Q: What does r²SCAN give for CrMn4Si2 (Ibam, no. 72)?
A: The bulk modulus is 87 GPa.

Task: estimate the r²SCAN+rVV10 result for Al2In4S9 (Cmc2_1, no. 36).
Answer: bulk modulus 40 GPa

Q: What does r²SCAN+rVV10 give for Hf6KN8 (P-3m1, no. 164)?
A: The bulk modulus is 112 GPa.

Q: What does r²SCAN give for Zn7MnV16O48 (C2/m)?
A: The bulk modulus is 62 GPa.

Task: estimate the PBEsol result for CsBa6Zr7O21 (R-3).
Answer: bulk modulus 159 GPa

Task: estimate the r²SCAN+rVV10 result for F6O12W5 (P1, no. 1).
Answer: bulk modulus 29 GPa

Task: estimate the r²SCAN result for AlNOZn (P2_1/c, no. 14).
Answer: bulk modulus 167 GPa

Task: estimate the r²SCAN result for garnet-type Li3O12Te2Y3.
Answer: bulk modulus 133 GPa